Na3LiCl4 in Pm-3m, cubic was studied in rev-vdW-DF2 (remark: doubtful: the cell and its end members may not have kept one structure), where its energy of mixing ΔE_mix (reference states: NaCl and LiCl, both in space group Fm-3m) equals 24.62 meV atom⁻¹.